Simulation summary

Formula; Case; Functional; Remark; Ir 4f7/2 binding energy (referenced to the Fermi level, calibrated to one measured line) [eV]; Iridium 4f7/2 core-electron binding energy shift (ΔCEBE) from the same level in the substrate [eV]
clean (111) surface of iridium; "surface Ir atom (bonded to 9 Ir, and to 2 C of the adsorbate; 0.2 Å above the adsorbate-free surface's top heavy atom) beside intact adsorbed CoCp2, surface concentration Γ = 0.98 nm⁻²"; RPBE ΔSCF on r2SCAN+rVV10 geometries; "its lab check passed, but had no case like this; partly dissociated, with a bond stretched by over 18%; may be in another magnetic state"; 60.67; -0.14